First-principles data

formula & system & theory & remark & ³¹P HFC Axx (principal value of smallest magnitude) [MHz] & ³¹P hyperfine parameter Ayy (principal value of intermediate magnitude) [MHz] & strongest principal phosphorus-31 hyperfine coupling [MHz] \\
\hline
gallium phosphide & titanium on the gallium site, charge 0, spin 1/2, about D2 symmetry, nucleus: P with 3 Ga at 2.35 to 2.37 Å and 1 Ti at 2.42 Å, 2.42 Å from the atom with the most spin, mean of 4 alike & hybrid DFT (HSE06) & the isotropic part lacks core polarization & -47.6 & -50.4 & -59.7 \\